SrHI, Se substituting for I in a sheet, 1 in 8; hybrid DFT (HSE06) (remark: doubtful); electron affinity: 5.44 eV
Sn3Pt2S10 in C2/m, #12, freestanding sheet, 1 layer; mBEEF; electron affinity: 4.77 eV
SrHfP2 in R3m, #160, (11-20) slab, 7.6 Å film; hybrid DFT (HSE06); electron affinity: 2.93 eV
Ca4MgTe5 in R-3m, #166, (11-20) slab, 4.4 Å film; DFT (r2SCAN); electron affinity: 2.35 eV
Cu2SnTe3 in Imm2, #44, (1 0 0) slab, 4.3 Å film; r²SCAN+SOC; electron affinity: 4.19 eV
BaPbCl4 in P4/mmm, #123, (1 0 1) slab, 4.1 Å film; optB88-vdW; electron affinity: 3.84 eV
Cs2LuAgF6 in Fm-3m, #225, (1 1 0) slab, 6.4 Å film; WC; electron affinity: 2.98 eV
NaLuO2 in R-3m, #166, (11-20) slab, 9.9 Å film; hybrid DFT (HSE06); electron affinity: 1.40 eV
NaSnF2Br in P21/m, #11, (0 1 0) slab, 8.1 Å film; HSE12s; electron affinity: 2.01 eV
Cs2AgVS4 in Fddd, #70, (0 1 0) slab, 13.9 Å film; HISS; electron affinity: 2.88 eV
SiP, sheet; HSEsol; electron affinity: 4.34 eV
Mg2CdZnS4 in Cm, (010) surface, 8.0 Å film; DFT-LDA; electron affinity: 4.04 eV